formula, symmetry, case, method, total energy per atom referenced to zero strain [meV per atom], mean in-plane stress σ∥ (positive = tensile) [GPa]
MgZn2O3, P3m1, -0.75% biaxial strain in the (0001) plane, rigid-ion Morse (force field), 0.725, -1.326
ZnO, -, +1.5% biaxial strain in the (11-20) plane, rigid-ion Morse (force field), 2.743, 2.612